Simulation summary

[PET-OMat-S (machine-learned potential)] trigonal AuNiPdSn (P3m1): cell volume per atom = 18.6 A^3/atom
[DFT-LDA] GaTe, 2D sheet, bilayer, parallel stacking, Te above a hollow site (remark: doubtful): ionisation energy = 5.06 eV
[GGA-PBEsol] Ba2SnGeO6 (P4/mmm), 1 + 1 superlattice (remark: doubtful): density of states within about 0.4 eV of the Fermi energy = 0.023 states/eV per atom
[GGA-PBE] tetragonal MgZnCd₂O₄ (P4̄m2), superlattice, 1/1 stacking: direction-averaged hole mass mh (harmonic mean) = 0.353 mₑ
[r²SCAN] orthorhombic Al₃PSbAs (Pmm2), superlattice, 1/1 stacking: conduction-band effective mass = 0.27 mₑ
[SevenNet-0 (machine-learned potential)] BaSrO4 (Amm2), 1 + 1 superlattice: Voigt–Reuss–Hill shear modulus = 10.74 GPa, E_Hill = 30.05 GPa, Γ-point frequency of the computational cell's topmost phonon branch = 822.1 cm-1, Poisson's ratio from the Hill-averaged bulk and shear moduli = 0.398, speed of sound (longitudinal, polycrystalline) = 3.994 km/s, aggregate shear-wave velocity VS = 1.642 km/s
[GGA-PBE] orthorhombic MnFeCo₆ (Pmm2), superlattice, 2/2 stacking (remark: doubtful): mass density = 8.861 g/cm^3, mean distance to the closest neighbouring atom = 2.469 Å, a = 2.490 Å, b = 4.028 Å, c = 17.35 Å, mean interatomic distance between iron and its 12 nearest neighbouring atoms = 2.495 Å
[r²SCAN+D3(BJ)] MgI₂, 2D sheet, bilayer, parallel stacking, I over Mg: CBM depth below vacuum = 2.58 eV
[HSE06@PBE] ZrBr2Cl2 (P-1), 1 + 1 superlattice: computed bandgap = 4.30 eV
[MACE-MPA-0 (machine-learned potential)] LaTeCl (Pnma): E_f = -2.07 eV atom⁻¹
[GGA-PBEsol] monoclinic ScGaInN₃ (Pc), superlattice, 2/2 stacking: mean interatomic distance between gallium and its 4 nearest neighbouring atoms = 1.983 Å, mean interatomic distance between scandium and its 4 nearest neighbouring atoms = 2.100 Å
[rev-vdW-DF2] GeBiSbTe₄, 2D sheet, parallel-stacked bilayer, Te on top of Te: a = 4.274 Å, mean distance to the closest neighbouring atom = 3.001 Å, thickness d from the bottommost to the topmost atom = 26.34 Å, centre-to-centre interlayer spacing = 15.11 Å